First-principles data

[LDA] LaCuP (P6₃/mmc, No. 194) (remark: doubtful: the average over energy may be far from the value at the Fermi level itself, and can even change the other way): density of electronic states g(E) within roughly 0.2 eV on either side of the Fermi level = 0.786 states/eV per atom